Q: What does RPBE-D3//r2SCAN+rVV10 give for HNMe2 adsorbed on amorphous Al2O3 with 7.2 OH per nm² (molecularly adsorbed at 0.90 per nm²) (remark: not checked against measurements; one small patch, and a learned potential made the glass; the surface is metastable, as it has a lower form)?
A: The adsorption energy, defined as E(adsorbate/surface) − E(surface) − E(free adsorbate) is -1.40 eV.

Q: What does RPA@PBEsol//r2SCAN+rVV10 give for Hf(NMe2)4 adsorbed on hydroxylated monoclinic HfO2(-111), with 2.3 terminal OH and 2.3 bridging OH per nm² (molecularly adsorbed at 0.76 per nm²) (remark: not checked against measurements; at best metastable, as a reacted form is lower in r2SCAN+rVV10)?
A: The adsorption energy, defined as E(adsorbate/surface) − E(surface) − E(free adsorbate) is -2.73 eV.

Q: What does r2SCAN+rVV10 give for CNMe adsorbed on α-cristobalite SiO2(101) with 4.9 single silanols per nm² (molecularly adsorbed at 0.61 per nm²) (remark: this method missed its lab check)?
A: The adsorption energy, defined as E(adsorbate/surface) − E(surface) − E(free adsorbate) is -0.68 eV.

Q: What does optB88-vdW//rev-vdW-DF2 give for F adatom on Mo(110) precovered with 7.1 C atoms per nm² (in-plane cell area 1.12 nm²) (remark: the same calculation in rev-vdW-DF2 missed its lab check on clean surfaces; the surface itself rearranges; the layer has a lower arrangement that the search missed; the search may have missed a lower arrangement of the layer; may include a further rebuilding of the surface)?
A: The energy of adsorption (negative = exothermic) is -5.60 eV and the change in adsorbate binding energy from the clean surface (positive = weakened, negative = strengthened) is -0.42 eV.

Q: What does r2SCAN+rVV10 in VASP give for adsorbed HfBr4 on the Si0.5Ge0.5(100)-2×1 surface with singly H-terminated dimers (one H per dimer atom) (molecularly adsorbed at 0.82 per nm²) (remark: not checked against measurements; one random arrangement of the alloy)?
A: The adsorption energy, defined as E(adsorbate/surface) − E(surface) − E(free adsorbate) is -0.54 eV.

Task: estimate the r2SCAN+rVV10//rev-vdW-DF2 result for Ru(10-11) with adsorbed CH2NCCH (remark: the same calculation in rev-vdW-DF2 missed its lab check).
Answer: energy of adsorption (negative = exothermic) -5.02 eV and formation energy E_f with respect to gaseous CH4, NH3 and H2 3.00 eV

Q: What does rev-vdW-DF2 give for Rh(211) with adsorbed CH2CHCCH (remark: this method missed its lab check)?
A: The energy of adsorption (negative = exothermic) is -3.92 eV and the formation energy w.r.t. CH4(g) + H2(g) is 2.98 eV.

Q: What does ωB97M-V//r2SCAN+rVV10 give for EtI adsorbed on Si(100)-(2×1), with one Cl on each dimer atom (molecularly adsorbed at 0.85 per nm²) (remark: not checked against measurements)?
A: The adsorption energy, defined as E(adsorbate/surface) − E(surface) − E(free adsorbate) is -0.32 eV.

Q: What does HSE06-D3//r2SCAN+rVV10 give for acetylacetone (enol) adsorbed on a free monolayer of WS2 (molecularly adsorbed at 0.72 per nm²) (remark: not checked against measurements)?
A: The adsorption energy, defined as E(adsorbate/surface) − E(surface) − E(free adsorbate) is -0.73 eV.

Task: estimate the vdW-DF2 result for CF3COOH/β-Mo2N(001) (clean surface) (molecularly adsorbed at 0.69 per nm²) (remark: the same calculation in r2SCAN+rVV10 missed its lab check; the surface is metastable, as it has a lower form).
Answer: adsorption energy, defined as E(adsorbate/surface) − E(surface) − E(free adsorbate) -1.89 eV

Task: estimate the r2SCAN+rVV10 result for TiCl4 adsorbed on bare monoclinic ZrO2(001) (coverage 0.93 per nm², intact) (remark: not checked against measurements; the surface is metastable, as it has a lower form; at best metastable, as a reacted form is lower in r2SCAN+rVV10).
Answer: adsorption energy, defined as E(adsorbate/surface) − E(surface) − E(free adsorbate) -3.04 eV

Task: estimate the RPBE//rev-vdW-DF2 result for CH3Br* on the Si-terminated hexagonal MoSi2(10-11) surface (remark: the same calculation in rev-vdW-DF2 missed its lab check).
Answer: energy of adsorption (negative = exothermic) 0.09 eV and formation energy E_f with respect to gaseous CH4, HBr and H2 0.93 eV